{"compound": "elementary step *Al(CH3) + *H → *Al + *CH4 over Ru(0001)", "method": "harmonic transition-state theory on optB88-vdW//rev-vdW-DF2", "remark": "the same calculation in rev-vdW-DF2 missed its lab check on barriers", "log10 k_fwd (s⁻¹ per site, unit coverages) at 200 °C": -6.1, "log10 k_fwd (s⁻¹ per site, unit coverages) at 300 °C": -2.8, "log10 k_fwd (s⁻¹ per site, unit coverages) at 400 °C": -0.5, "lg(k_rev/s⁻¹) at 300 °C, site-normalised, unit coverages": 2.0}
{"compound": "amorphous In-Ga-Zn oxide (In:Ga:Zn = 4:2:3)", "system": "O atom (bonded to 1 In and 2 Zn; 2.69 Å from the defect) at an O vacancy (charge +2; the missing O was bonded to 2 In and 2 Zn; nearest metals In at 2.2 Å, Zn at 2.3 Å, Zn at 2.4 Å, In at 2.5 Å and In at 3.4 Å)", "method": "r2SCAN meta-GGA", "remark": "such values missed their lab check; a learned potential made the glass", "¹⁷O NMR quadrupolar coupling parameter C_Q [MHz]": 3.54, "asymmetry parameter η of the electric field gradient tensor": 0.68}
{"compound": "O2 on Ni/Si-terminated NiSi(111)", "method": "rev-vdW-DF2", "remark": "this method missed its lab check", "surface binding energy of the adsorbate, E_b (negative if bound) [eV]": -3.15, "ΔE_form (ref. H2O(g) and H2(g)) [eV]": 1.70}
{"compound": "V_O in an m-HfO2(010) stack with W(110) electrodes on both sides and 5.6 excess O/nm²", "system": "1.9 Å from the electrode's outer plane at interface 2, at a site bonded to 2 Hf + 1 W, 9.4×10¹³ per cm²", "method": "LAK", "remark": "one site in one model; not checked against measurements", "defect formation energy at the electrode Fermi level, referenced to O2 molecules [eV]": 4.46, "scavenging energy for moving this site's O to an interstitial site inside the electrode (negative = favourable) [eV]": 5.11, "energy change on moving this site's O atom to the closer interface (negative if energetically favorable) [eV]": 0.62}
{"compound": "amorphous indium zinc oxide (In:Zn = 2:1 in atomic ratio) with interstitial hydrogen", "system": "168-atom sample no. 4", "method": "HISS + transition-state theory with r2SCAN prefactors", "remark": "a learned potential made the glass; the activation energy is too high, to judge by measurements", "common logarithm of the defect's diffusion coefficient in cm² s⁻¹, charge state +1, 100 °C": -19.6, "common logarithm of the defect's diffusion coefficient in cm² s⁻¹, charge state +1, 200 °C": -15.9, "common logarithm of the defect's diffusion coefficient in cm² s⁻¹, charge state +1, 300 °C": -13.5, "common logarithm of the defect's diffusion coefficient in cm² s⁻¹, charge state +1, 400 °C": -11.8}
{"compound": "GaN", "space_group": "No. 186", "system": "periodically ordered alloy containing 1 Fe_Ga per 8 Ga lattice sites, wurtzite structure, neutral Ga7FeN8 cell of symmetry P3m1, in tension along [0001], other stresses relaxed", "method": "r2SCAN meta-GGA", "remark": "on a k-mesh that may miss the band edges", "calculated band gap at 12.5% tensile strain (highest occupied to lowest unoccupied level, zero if the solute adds carriers) [eV]": 0.61, "calculated band gap at 13.9% tensile strain (highest occupied to lowest unoccupied level, zero if the solute adds carriers) [eV]": 0.50, "calculated band gap at 15% tensile strain (highest occupied to lowest unoccupied level, zero if the solute adds carriers) [eV]": 0.46, "calculated band gap at 15.6% tensile strain (highest occupied to lowest unoccupied level, zero if the solute adds carriers) [eV]": 0.43, "calculated band gap at 16.2% tensile strain (highest occupied to lowest unoccupied level, zero if the solute adds carriers) [eV]": 0.44, "calculated band gap at 17.5% tensile strain (highest occupied to lowest unoccupied level, zero if the solute adds carriers) [eV]": 0.52}
{"compound": "the gas-phase dissociative ionization e⁻ + MoCl3(NCMe)2 → MoCl2(NCMe)2 + Cl⁺ + 2 e⁻", "system": "NCMe: acetonitrile", "method": "r2SCAN-D4//ωB97X-D3(BJ)", "remark": "not checked against measurements", "thermochemical onset at 0 K [eV]": 16.57}
{"compound": "MFM capacitor of tetragonal (P4mm) KNbO3 (001) with its Ni-terminated NiAl(001) top and bottom electrodes shorted", "system": "17 cation planes thick, ending in KO, CsCl-type NiAl strained to fit the film, abrupt single-domain model, planes counted from the interface that the polarization points away from", "method": "r2SCAN+rVV10", "remark": "not checked against measurements", "electronic density of states D(E_F) in cation layer 1 [per eV per cation]": 0.012, "electronic density of states D(E_F) in cation layer 2 [per eV per cation]": 0.018, "electronic density of states D(E_F) in cation layer 3 [per eV per cation]": 0.00061, "electronic density of states D(E_F) in cation layer 4 [per eV per cation]": 0.0015, "electronic density of states D(E_F) in cation layer 5 [per eV per cation]": 1.9e-05, "electronic density of states D(E_F) in cation layer 6 [per eV per cation]": 0.00016}
{"compound": "amorphous HfO2 with 6.7×10¹⁴ OH/cm²", "system": "reaction O-H* + HfCp(NMe2)3 → O-Hf(C5H5)(NMe2)2* + HNMe2 (HfCp(NMe2)3 = (cyclopentadienyl)tris(dimethylamido)hafnium) at a full inhibitor layer of (dimethylamino)trimethylsilane (bound by SiMe3(NMe2) + H* → SiC3H9* + C2H7N; 2.5 per nm²), 1.19 nm² cell", "method": "rev-vdW-DF2//r2SCAN+rVV10", "remark": "not checked against measurements; a surface atom is drawn up, over an unknown barrier; one patch of a glass that a learned potential made; other bonds change too; the separated products may be too high", "overall energy change of reaction from isolated reactants to isolated products [eV]": 0.22}
{"compound": "Ge dangling bond (Ge_3≡Ge•) with added F near the Al2O3/Ge(001) interface", "system": "0.3 Å into the Ge from interface 1, the upper (001) face of Ge against Al2O3", "method": "HSE06 hybrid DFT", "remark": "one site in one model; shallow levels aren't counted; a lower structure may be missing; the passivant also bonds to other atoms; includes a wider rearrangement of the stack", "thermodynamically stable charge state across the entire band gap of Ge [e]": 0.00}
{"compound": "Co-substituted polar orthorhombic ZrO2 with Co on 6.25% of cation sites and 3.12% of the O sites vacant to compensate it", "system": "stress-free, one quasi-random Zr30Co2O62 cell, uniform polarization reversal through the tetragonal structure", "method": "r2SCAN meta-GGA", "remark": "the same calculation in r2SCAN+rVV10 missed its lab check; probably an upper bound; real films switch at far lower fields", "intrinsic coercive field from the maximum slope of the switching path, forward [MV/cm]": 7.1, "intrinsic switching field from the maximum slope of the energy path, backward [MV/cm]": 3.3}
{"compound": "WN", "space_group": "No. 221", "system": "Si dissolved, rich limits set by the pure elements or spontaneous vacancies, ignoring other compounds", "method": "RPBE on r2SCAN geometries", "remark": "not checked against measurements; this route is in doubt", "activation energy for interstitial diffusion at equilibrium under W-rich conditions, referenced to the most stable site [eV]": 6.47, "activation energy for interstitial diffusion at equilibrium under N-rich conditions, referenced to the most stable site [eV]": 6.47}
{"compound": "Ni segregated at the Σ9 (114)[1-10] symmetric tilt grain boundary in bcc Mo", "system": "one solute atom per 0.84 nm²", "method": "RPBE", "remark": "only its sign in r2SCAN was checked against measurements", "Rice-Wang embrittlement energy per solute atom, signed negative for embrittlers and positive for cohesion enhancers, solute not redistributed after cleavage [eV]": -0.12}
{"compound": "an isolated pair of neutral Rb atoms", "system": "lowest electronic state found, head-on collision, by centre-of-mass energy", "method": "scalar-relativistic ωB97M-V", "remark": "not checked against measurements", "classical turning point at 1 eV [Å]": 2.622, "classical turning point at 3 eV [Å]": 2.296, "classical turning point at 10 eV [Å]": 1.919, "classical turning point at 30 eV [Å]": 1.572, "classical turning point at 100 eV [Å]": 1.200, "classical turning point at 300 eV [Å]": 0.893}
{"compound": "H/Si(001)-(2×1)", "system": "reaction SiHCl(g) + H* → SiH2Cl* (insertion in a surface bond) at a surface Si atom, 2.36 nm² cell", "method": "transition-state theory on rev-vdW-DF2//r2SCAN+rVV10", "remark": "not checked against measurements", "lg(r/s⁻¹) per free surface site, gas → TS, 1 Torr, 800 °C": 4.3, "lg(r/s⁻¹) per free surface site, gas → TS, 1 Torr, 1000 °C": 4.0, "log10(k/s⁻¹) from the adsorbed state at 400 °C": 11.3, "log10(k/s⁻¹) from the adsorbed state at 600 °C": 11.7, "log10(k/s⁻¹) from the adsorbed state at 800 °C": 11.9, "log10(k/s⁻¹) from the adsorbed state at 1000 °C": 12.0}
{"compound": "clean (100) surface of TiN", "system": "(1-ethyl-1,4-cyclohexadiene)(ethylbenzene)ruthenium adsorbed on a full inhibitor layer of acetic acid (bound by AcOH → C2H3O2* + ½ H2; 5.6 per nm²), less one molecule per cell,, 1.78 nm² cell", "method": "optB88-vdW//r2SCAN+rVV10", "remark": "not checked against measurements", "molecular ΔE_ads (negative for binding) [eV]": -1.33}